When the SrGeSe₃(001) surface [#12] (slab thickness = 18.8 Å) is calculated with r2SCAN+D3(BJ) (remark: doubtful: it includes the strain energy of another functional's geometry), the surface energy is 0.3 J/m^2.